{"compound": "Ruddlesden-Popper Sr4Ti3O10 with 1 K for Sr and 1 Ta for Ti in 2 formula units", "system": "lowest arrangement found, stress-free, space group C2, the ideal Ruddlesden-Popper cell's axes a ≤ b", "method": "PBEsol on r2SCAN+rVV10 geometries", "remark": "not checked against measurements", "average Born effective charge of Ti along the a axis [e]": 6.87, "average Born effective charge of Ti along the b axis [e]": 6.86, "avg. Ti Born effective charge (BEC, cc component) [e]": 5.48, "average Born effective charge of Ta along the a axis [e]": 7.86, "average Born effective charge of Ta along the b axis [e]": 7.89, "avg. Ta Born effective charge (BEC, cc component) [e]": 6.46}
{"compound": "BaTiO3/CaTiO3 superlattice (perovskite structure, (111) orientation)", "system": "2/2 SL, zero-stress cell, space group 146 (R3), pseudocubic frame, a ≤ b ≤ c", "method": "PBEsol on r2SCAN+rVV10 geometries", "remark": "not checked against measurements", "average Born effective charge of Ti along the a axis [e]": 6.46, "average Born effective charge of Ti along the b axis [e]": 6.46, "avg. Ti Born effective charge (BEC, cc component) [e]": 6.46, "average Born effective charge of O along the a axis [e]": -3.04, "average Born effective charge of O along the b axis [e]": -3.04, "avg. O Born effective charge (BEC, cc component) [e]": -3.04}